| Crystal | Symmetry | System | observed | Method | Calculated band-gap energy [eV] |
|---|---|---|---|---|---|
| ordered Mg₀.₅Zn₀.₅CuO₂ | C2 | - | - | r2SCAN | 0.0 |
| Ne | P6₃/mmc | under 1.5 GPa | Ne (solid, Fm-3m) at ambient pressure: band gap 21.4 eV (between occupied and unoccupied single-particle bands) | rVV10 | 12.1 |
| C₄H₆O₂ | P2₁/c | - | - | HSE06+D3 | 4.8 |
| PtNi6Au | P4/mmm | -2.25% biaxial strain in the (001) plane | - | PBEsol+DMFT | 0.0 |